Crystal  System  Method  Remark  log10 of the W(110)/SiO2 uptake rate ratio at 150 °C  log10 of the W(110)/SiO2 uptake rate ratio at 250 °C  log10 of the W(110)/SiO2 uptake rate ratio at 350 °C
bare tungsten(110) versus amorphous SiO2, OH coverage 4.1 nm⁻²  initial uptake of HfCl4 after the inhibitor 2,2,6,6-tetramethyl-3,5-heptanedione (enol) (100 Pa; a layer with a one-molecule gap in each cell wherever it stays), 10 Pa precursor partial pressure  transition-state theory on r²SCAN+rVV10 (no better than guessing on published processes)  this method missed its lab check on sticking probabilities; first steps on ideal surfaces, not a film's selectivity; one patch of a glass that a learned potential made; the slab has a lower form; this approach missed its lab check on selectivity; uptake on SiO2 may be too low; uptake on W(110) may be too high  0.0  0.0  0.0